LDA on r2SCAN+rVV10 geometries gives an M-phase (P21/c) Hf0.5Zr0.5O2 (001) film with 6 layers of metal ions and vacuum on both sides (Hf and Zr in alternate planes, 2×1 cell, bare, doped with 1 Zn for Hf and 1 O vacancy per 53 Å² cell, dopants in the outermost cation layer at the face with the lower vacuum level before doping) (remark: not checked against measurements) a Zn solution energy with wurtzite ZnO as source and monoclinic HfO2 as sink of -0.456 eV per Zn and a change in vacuum level difference upon doping (initially higher-E_vac face minus initially lower-E_vac face) of 0.04 eV.